Crystal, Symmetry, System, Method, Remark, Eigenvalue of A(²⁹Si) closest to zero [MHz], Middle principal silicon-29 HFC value by magnitude [MHz], ²⁹Si principal hyperfine coupling constant of largest magnitude [MHz]
4H-CSi, P63mc, "pair made of Sc substituting for Si and a C-site vacancy, 4H polytype, charge -2, spin 1/2, on the hexagonal site of C and the quasi-cubic site of Si, about Cs symmetry, nucleus: Si with 4 C at 1.88 to 1.89 Å, 5.15 Å from the atom with the most spin, mean of 2 alike", hybrid DFT (HSE06), the isotropic part lacks core polarization, -29.5, -30.3, -40.0
zinc-blende Si0.5Ge0.5, -, "interstitial Zn atom, an ordered alloy, charge +1, spin 1/2, about Td symmetry, nucleus: Si with 4 Ge at 2.40 Å, 4.63 Å from the atom with the most spin, mean of 12 alike", hybrid DFT (HSE06), the isotropic part lacks core polarization, -3.52, -3.66, -7.14
zinc-blende InP, F-43m, "pair made of a P-on-In antisite defect and Si substituting for In, charge +2, spin 1/2, about Cs symmetry, nucleus: Si with 4 P at 2.28 to 2.30 Å, part of the defect, 2.28 Å from the atom with the most spin", hybrid DFT (HSE06), the isotropic part lacks core polarization, -16.7, -19.2, -29.1
beta-N4Si3, -, "pair made of C substituting for Si and Ge substituting for Si, charge +1, spin 1/2, about C1 symmetry, nucleus: Si with 4 N at 1.73 Å, 1.73 Å from the atom with the most spin", hybrid DFT (HSE06), the isotropic part lacks core polarization, 30.9, 31.7, 32.9
cubic Y2O3, Ia-3, "N on O's site next to Si on Y's site, charge -1, spin 1/2, on the Y site with 6 O at a mean 2.28 Å, about C1 symmetry, nucleus: Si with 3 O at 1.69 to 1.73 Å and 1 N at 1.74 Å, part of the defect, 3.77 Å from the atom with the most spin", hybrid DFT (HSE06), this charge is never the stable one; the isotropic part lacks core polarization, -17.2, -17.4, -19.8
tetragonal O4SiZr, I41/amd, "pair made of Al substituting for Si and P substituting for Si, charge +1, spin 1/2, about Cs symmetry, nucleus: Si with 4 O at 1.62 to 1.63 Å, 3.54 Å from the atom with the most spin, mean of 2 alike", hybrid DFT (HSE06), the isotropic part lacks core polarization, 0.58, 1.49, 1.57
alpha-Al2O3, R-3c, "C on Al's site next to Si on Al's site, charge +1, spin 1/2, about C3 symmetry, nucleus: Si with 6 O at 1.77 to 1.87 Å, part of the defect, 3.58 Å from the atom with the most spin", hybrid DFT (HSE06), the isotropic part lacks core polarization, -0.46, -0.46, -1.22
Si-I, -, "pair made of a substitutional Al impurity and a substitutional Te impurity, charge 0, spin 1/2, about C3v symmetry, nucleus: Si with 4 Si at 2.35 to 2.36 Å, 3.64 Å from the atom with the most spin, mean of 6 alike", hybrid DFT (HSE06), the cell is far too small for this state; the isotropic part lacks core polarization, -10.1, -10.9, -12.0
tetragonal HfO4Si, I41/amd, "Co substituting for Hf, charge +1, spin 3, about C1 symmetry, nucleus: Si with 4 O at 1.59 to 1.67 Å, 3.34 Å from the atom with the most spin", hybrid DFT (HSE06), "a lower, rearranged state exists; the ground state is unsure; the isotropic part lacks core polarization", 4.33, 4.95, 5.23
quartz (O2Si), P3221, "pair made of C substituting for O and S substituting for O, charge +1, spin 1/2, about C1 symmetry, nucleus: Si with 3 O at 1.60 to 1.64 Å and 1 C at 1.86 Å, 1.86 Å from the atom with the most spin", hybrid DFT (HSE06), the isotropic part lacks core polarization, 28.5, 33.8, 36.8